- monoclinic Mg2Rh3Ir3B4 (Pm, monoclinic): r2SCAN CIE 1976 lightness 74, a* 0.00, CIELAB yellow-blue coordinate b* 3, chroma in the CIE L*a*b* colour space 3